Within r2SCAN+rVV10, a gain peak (mostly the O-H stretch of hydrogen-bonded OH bonded to Si; the lower in wavenumber of 2 such) in the infrared difference spectrum (after less before, reacting groups only, field normal to the surface, 20 cm-1 line width) of the step O-H* + MoO2Cl2 → O-MoO2Cl* + HCl on Si$_{0.5}$Ge$_{0.5}$(100) with OH on the Si atom and H on the Ge atom of every dimer, alternating sides along the row (1.2 nm² surface cell) (remark: not checked against measurements; one random arrangement of the alloy; the product may have lower forms) is found to have an IR intensity gain per cell, expressed as a single line of equal peak height of 18 km/mol. A gain peak (mostly the symmetric N-H stretch of NH2 bonded to Ge) in the infrared difference spectrum (after less before, reacting groups only, field normal to the surface, 20 cm-1 line width) of the step NH3(g) → NH2* + H* (at the two atoms of one dimer (bare Ge and bare Ge)) on (2×1) Si(001) with H termination everywhere else (2.4 nm² surface cell) was studied in r2SCAN+rVV10 (remark: not checked against measurements; the product may have lower forms), where its IR intensity gain per cell, expressed as a single line of equal peak height equals 2.2 km/mol. A gain peak (mostly the bend of OH bonded to Si and Sn) in the infrared difference spectrum (after less before, reacting groups only, field normal to the surface, 20 cm-1 line width) of the step Sn-O-H* + HfCl4 → Sn-O-HfCl3* + HCl (earlier: SnCl4 binds at O-H and loses Cl as HCl, then H2O replaces the grafted group's Cl with OH, releasing HCl (three times)) on OH-terminated α-cristobalite SiO$_{2}$(101) with 4.9 single Si-OH groups per nm² (1.6 nm² surface cell) was studied in r2SCAN+rVV10 (remark: not checked against measurements; the product may have lower forms), where its IR intensity gain per cell, expressed as a single line of equal peak height equals 100 km/mol. A gain peak (mostly the symmetric N-H stretch of hydrogen-bonded NH2 bonded to Si) in the infrared difference spectrum (after less before, reacting groups only, field normal to the surface, 20 cm-1 line width) of the step N-H* + Ru(EtCp)(dmpd) → N-Ru(EtCp)* + Hdmpd (dmpd = 2,4-dimethylpentadienyl) on β-Si$_{3}$N$_{4}$(0001) surface terminated with 6.0 NH$_{2}$ and 6.0 NH per nm² (1.5 nm² surface cell) was studied in r2SCAN+rVV10 (remark: not checked against measurements; the product may have lower forms), where its IR intensity gain per cell, expressed as a single line of equal peak height equals 26 km/mol. A gain peak (mostly the S-H stretch of weakly hydrogen-bonded SH bonded to Si and Zn) in the infrared difference spectrum (after less before, reacting groups only, field normal to the surface, 20 cm-1 line width) of the step S-H* + SiMe3(NMe2) → S-SiMe3* + HNMe2 on zincblende ZnS(110) surface with one H$_{2}$S adsorbed per surface Zn atom and 1/3 of the molecules dissociated to SH + H (1.2 nm² surface cell) was studied in r2SCAN+rVV10 (remark: not checked against measurements; the product may have lower forms), where its IR intensity gain per cell, expressed as a single line of equal peak height equals 3.8 km/mol. A gain peak (mostly the O-H stretch of OH bonded to two Hf; the higher in wavenumber of 2 such) in the infrared difference spectrum (after less before, reacting groups only, field normal to the surface, 20 cm-1 line width) of the step O-HfCl3* + H2O → O-HfCl2(OH)* + HCl (earlier: HfCl4 binds at O-H and loses Cl as HCl) on a-HfO$_{2}$ (6.7 OH/nm²) (1.2 nm² surface cell) was studied in r2SCAN+rVV10 (remark: not checked against measurements; one small patch, and a learned potential made the glass; the product may have lower forms), where its IR intensity gain per cell, expressed as a single line of equal peak height equals 3.0 km/mol. Within r2SCAN+rVV10, a gain peak (mostly the Ge-H stretch of GeH bonded to three Ge) in the infrared difference spectrum (after less before, reacting groups only, field normal to the surface, 20 cm-1 line width) of the step GeH4(g) → GeH3* + H* (at the two atoms of one dimer (bare Ge and bare Ge)) on (2×1) reconstruction of clean Ge(001) (2.6 nm² surface cell) (remark: not checked against measurements; the product may have lower forms) is found to have an IR intensity gain per cell, expressed as a single line of equal peak height of 19 km/mol. A gain peak (mostly the O-H stretch of OH bonded to Zn) in the infrared difference spectrum (after less before, reacting groups only, field normal to the surface, 20 cm-1 line width) of the step O-H* + HfCl4 → O-HfCl3* + HCl on ZnO(0001) (wurtzite, hydroxylated, bridging OH 5.6/nm²) (1.1 nm² surface cell) was studied in r2SCAN+rVV10 (remark: not checked against measurements; the slab has an unscreened polarization field; the product may have lower forms), where its IR intensity gain per cell, expressed as a single line of equal peak height equals 1.4 km/mol. A gain peak (mostly the antisymmetric C-H stretch of CH3 bonded to Si) in the infrared difference spectrum (after less before, reacting groups only, field normal to the surface, 20 cm-1 line width) of the step SiMe3(NMe2) → SiMe3* + NMe2* on Mo(110) with O occupying threefold hollows at half-monolayer coverage, (2×1) (1.1 nm² surface cell) was studied in r2SCAN+rVV10 (remark: not checked against measurements; the product may have lower forms), where its IR intensity gain per cell, expressed as a single line of equal peak height equals 13 km/mol.